Sr₅In₃ (space group Fmmm), Cd-on-In substitution (site 1 of 3), substituted fraction x = 1/12 by DFT (r2SCAN) => D(E) averaged from about 0.4 eV below to about 0.4 eV above E_F 1.000 states/eV per atom
ZrRh5Si (space group P4/mmm), Pd substituting for Rh (11-fold site), 1 in 20 by DFT (r2SCAN) => unit-cell edge length a 3.968 Å, c lattice constant 6.648 Å, average nearest-neighbor distance at the 2-coordinate dopant site 2.435 Å, change in average atomic volume 0.232 %
Ba₄Cu₈Te₅Se₃ (space group Pm) by MACE-MPA-0 (machine-learned potential) => G_VRH 20.01 GPa, E_Hill 52.86 GPa, highest Gamma-point phonon wavenumber of the calculated cell 170.4 cm-1, E_mix (ref. BaCu₂Te₂ and BaCu₂Se₂, both Pnma) 1.811 meV/atom, Poisson's ratio ν_H in the Hill approximation 0.321, longitudinal wave velocity of the polycrystalline aggregate 3.442 km s⁻¹
Mo₂NiAl₅ (space group P4/mmm) by DFT (PBEsol) => unit-cell edge length a 3.739 Å, c lattice constant 8.151 Å